{"formula": "MoMg3N4", "sg": "I-42m", "xc": "r2SCAN", "formation energy [eV per atom]": -1.0}
{"formula": "V2NbO6", "sg": "P4_2/mnm", "xc": "r2SCAN", "density [g/cm³]": 5.10, "cohesive energy [eV/atom]": 6.40}
{"formula": "FeBa3SbO7", "sg": "I4mm", "xc": "r2SCAN+U", "bulk modulus [GPa]": 102}
{"formula": "Mo2EuGe2N", "sg": "P4/mmm", "xc": "r2SCAN", "computed band gap [eV]": 0.0}
{"formula": "MoSi2-type Ti2Zn", "sg": "I4/mmm", "xc": "r2SCAN", "net magnetic moment [μB per atom]": 0.0}
{"formula": "Fe3Ti5(001) slab", "sg": "Immm", "xc": "r2SCAN", "work function [eV]": 4.3}
{"formula": "Pd2PrSi", "sg": "Pnma", "xc": "r2SCAN", "shear modulus [GPa]": 39, "Young's modulus [GPa]": 107}
{"formula": "Co9CeGe4", "sg": "I4/mcm", "xc": "r2SCAN", "remark": "not an altermagnet", "spin polarisation of a current along its best direction [%]": 0.00, "largest altermagnetic splitting [eV]": 0.00, "mean altermagnetic splitting [eV]": 0.000}
{"formula": "Hg2GeSiAs4", "sg": "I-4", "xc": "r2SCAN+rVV10", "formation energy [eV per atom]": 0.0}
{"formula": "Ca3Pd7B2", "sg": "R-3m", "xc": "r2SCAN", "density [g/cm³]": 7.41, "energy above competing phases [meV/atom]": 22, "cohesive energy [eV/atom]": 4.60, "states at Fermi level [per eV per atom]": 0.19}
{"formula": "B2 nickel monoaluminide", "sg": "Pm-3m", "xc": "revTPSS", "net magnetic moment [μB per atom]": 0.0}
{"formula": "RuThSi2(111) slab", "sg": "P2_1/m", "xc": "r2SCAN", "surface energy [J/m²]": 1.5}